compound & symmetry & case & method & result \\
\hline
trigonal LaAl$_{4}$Sb$_{5}$ & P3m1 & - & r2SCAN & D$_{calc}$ 4.64 g/cc; decomposition energy ΔE$_{d}$ (compound minus competing phases) 35 meV per atom; energy of cohesion 3.59 eV/atom; electronic DOS g(E$_{F}$) 0.09 per eV per atom \\
tetragonal Y$_{4}$BS$_{3}$ & I4/mmm & spin-orbit: if heavy & r2SCAN & lowest principal value of ρ$_{e}$-ph at 300 K from r2SCAN with any correction for spin-orbit interaction 23.48 μΩ-cm; resistivity along the most resistive direction divided by that along the least resistive (r²SCAN, any spin-orbit correction included) 1.44; Ziman resistivity ρ$_{e}$-ph at T = 77 K (r²SCAN plus SOC correction, if any) 2.99 μΩ-cm; r2SCAN phonon-limited temperature coefficient of resistivity α at 300 K with any correction for spin-orbit coupling 0.395 % per K; electron transport relaxation time τ$_{tr}$ at 300 K (Drude model, r2SCAN, incl. any SOC correction) 15.7 fs; Drude plasma energy at the r2SCAN level, with any correction for the spin-orbit interaction 3.45 eV \\